DFT results

formula, case, method, bond length d_O–Ta to the substrate before the impulse [Å], pre-kick Bader charge of the kicked O [e], average Bader charge on the bonded Ta neighbours prior to recoil [e]
"initially bare cubic TaN(100), then modified (N replaced by O: 2.6 per nm²)", "recoil ejection of O from the surface, outermost O atom with 1 O-Ta bond to the surface, recoil along the outward surface normal, 0.77 nm² cell, 0 K", r2SCAN meta-GGA, 1.72, -0.93, 2.43